r2SCAN gives Mn₂Ta (Fd3̄m) a largest atomic moment of 2.27 μB, a magnetisation of 0.00 T, a size of the spin polarisation at Fermi level of 0.00 % and a lead of parallel spins over the best other order of -27 meV per magnetic atom.

r2SCAN gives TiYOF₅ (I4mm) a volume of 17.2 Å³/atom.

r2SCAN predicts that Be₄ZnSe₅ (R3m) (temperature: 300, grain: 20) has a lattice thermal conductivity along c at 300 K by the Boltzmann equation in r2SCAN of 12.89 W/(m K).

phonons alone in r²SCAN, at 300 K predicts that TiSiAs (P4/nmm) (spin-orbit: if heavy) has a phonon-limited resistivity at 300 K in r2SCAN, with any correction for spin-orbit coupling of 22.25 μΩ cm and a mean free path of electrons at 300 K in r2SCAN, with any correction for spin-orbit coupling of 7.6 nm.